crystal & space group & case & method & result \\
\hline
Mg17GaAl11 & Cm & interstitial H & r2SCAN & binding energy of one added H atom -0.37 eV; volume that one added H atom takes up 2.4 Å³; change of the cell's net moment with one H atom added 0.00 μB \\
monoclinic Cu1 I1 La1 & #12 & orbitals: Cu I La & r2SCAN+rVV10 & depth of a free layer's highest filled level below the vacuum's 4.37 eV; step in the vacuum level across a free layer 0.00 eV; calculated excess of a free layer's band gap over the crystal's 0.00 eV; net moment of a free layer 0 μB per nm²; exfoliation energy 14.1 meV/Å² \\